WVSSe₂Te in P3m1, trigonal by PBEsol+DMFT -> largest screened d-shell local moment in the paramagnetic phase 0.608 μB, instantaneous d-shell moment (maximum over sites) 1.882 μB, ratio of the quasiparticle effective mass to the band mass 1.538
ordered Cs₀.₇₅K₀.₂₅O₂ in C2, monoclinic by SevenNet-l3i5 (machine-learned potential) -> average volume per atom 23.4 Å^3/atom